Calculated properties

Compound  Symmetry  Functional  Result
Sr2ScSbO6  P2_1/c, no. 14  r²SCAN  formation energy from the elements -2.96 eV atom⁻¹
thallium(I) hydroxide  P2_13, no. 198  r2SCAN+rVV10  energy relative to the most stable decomposition products -1 meV/atom
lanthanum monohydride  P4_2/mmc, no. 131  r2SCAN+rVV10  spin polarization of the current (negative for minority spin) 0.0 %; square root of the Fermi-surface average of v_F² 4.34 10⁵ m/s; minimum plasma energy ħω_p over all directions 3.54 eV; product of bulk resistivity and electron mean free path 15.8 10⁻¹⁶ Ω m²; product of bulk resistivity and mean free path along the most favourable axis 14.8 10⁻¹⁶ Ω m²; ρλ along the worst axis 18.0 10⁻¹⁶ Ω m²
BaAuPb3  I4mm, no. 107  r²SCAN  mass per unit volume 9.97 g/cm3; energy relative to the most stable decomposition products -2 meV/atom; cohesive energy of the solid 3.26 eV atom⁻¹; total DOS at the Fermi energy 0.31 per eV per atom